GGA-PBE predicts that the (11-20) surface of CoAg (P-6m2) (4.1 Å film) has a workfunction of 4.4 eV.
r²SCAN+D3(BJ) predicts that a sheet of skippenite (Bi2Se2Te) (R-3m, rhombohedral) (layer count 3) has a valence band maximum below the vacuum level of 5.6 eV.
GGA-PBEsol predicts that a VNbO5(010) slab (Cm, monoclinic) (d_slab = 7.4 Å) has a valence band maximum below the vacuum level of 7.0 eV.
GGA-PBEsol gives HfSiC2 (P3m1, trigonal) (remark: without LO-TO splitting) a top zone-centre optical mode of 819 cm-1.
GGA-PBEsol gives Co3NbTa2Ge2Si (Amm2, orthorhombic) (remark: doubtful: the average over energy may be far from the value at the Fermi level itself, and can even change the other way) a near-Fermi-level density of states (DOS, window half-width ≈ 0.4 eV) of 0.794 states/eV per atom.
PET-OMat-S (machine-learned potential) gives the Al_Si defect in GeSiN2O (Cm, monoclinic) (1 of 6 replaced) a substitution energy of 0.7 eV.
RPBE+D3 predicts that a (100)-oriented surface of GaSb (gallium(III) antimonide) (I-4m2, tetragonal) (d_slab = 16.6 Å) has a workfunction of 4.0 eV. As measured, GaSb (F-43m) has a work function of 4 eV (single crystal, (100) face, p-type).
SevenNet-l3i5+D3(BJ) (machine-learned potential) predicts that a monoclinic disilver carbonate(001) slab (d_slab = 10.0 Å) has a γ_surf of 0.5 J/m².
PBE+D3(BJ) gives PbTiCl6 (R3) a hole effective mass m_h* harmonically averaged over directions of 1.845 m₀.
PW91 predicts that a 3C-gallium monophosphide(110) slab (d_slab = 5.8 Å) has a CBM depth below vacuum of 4.9 eV. When the (110) surface of GaP (F-43m) is measured, the electron affinity is 3.45 eV (single crystal, (110) face, cleaved surface, approximate preliminary value, photoemission).
rev-vdW-DF2 gives the neutral Ga_Se defect (site 2 of 4) in ordered In0.75Ga0.25Se (P3m1, trigonal) (32-atom host supercell) an average outward relaxation of the first-neighbor shell around the defect of -0.146 Å and a maximum host-atom displacement of 0.147 Å.
PBE+D3(BJ) predicts that the Sb_Te defect in ordered GaTe0.25Se0.75 (P3m1, trigonal) (1 of 4 replaced) has an a-axis lattice constant of 3.844 Å, a c-axis length of 15.97 Å, an average of the 3 shortest interatomic distances from the doping site of 2.639 Å and a volume change per atom of -1.154 %.
GGA-PBEsol predicts that AlCuNi (P3m1, trigonal) has a theoretical band gap of 0.0 eV.
r²SCANh predicts that the P_S defect (next to 3 Cd and 1 Mn) in MnCd2S3 (P3m1, trigonal) (1 of 12 replaced) (remark: not the ground state) has a theoretical largest spacing between adjacent energy levels near the Fermi level of 1.320 eV, a theoretical highest occupied to lowest unoccupied eigenvalue gap of 0.000 eV, a total magnetization of the cell of 19 μB and a highest spin moment of any atom of 4.466 μB.
r²SCAN predicts that the C_N defect in InN (indium mononitride) (F-43m, cubic) (1 of 16 replaced) has a substitution energy of 3.2 eV.
HSEsol predicts that an ordered AlP0.25As0.5Sb0.25(11-20) slab (R3m, rhombohedral) (d_slab = 10.2 Å) has a valence band maximum below the vacuum level of 5.5 eV.